DFT results

Formula & System & Method & Remark & C_Q(⁷¹Ga) [MHz] & Quadrupolar asymmetry parameter η$_Q$ \\
\hline
amorphous 1:1:2 indium-gallium-zinc oxide & Ga atom (bonded to 4 O; 3.80 Å from the defect) at an O vacancy (charge 0; the missing O was bonded to 2 Ga and 1 Zn; nearest metals Ga at 1.5 Å, Ga at 1.7 Å, Zn at 2.0 Å, Zn at 3.5 Å and Ga at 3.6 Å) & DFT (r2SCAN) & such values missed their lab check; a learned potential made the glass & -9.6 & 0.41 \\